Computed values

When a neutral Se atom on As's site in clean (2×2)-reconstructed GaAs(111)A surface (1.66 nm² cell) is calculated with HSE06-D3(BJ)//r2SCAN+rVV10 (remark: r2SCAN+rVV10 missed its lab check; includes a rearrangement of the surface; may include the trapping of the dopant's carrier), the segregation energy L6 → L2 (4-fold), negative = favourable is -0.22 eV.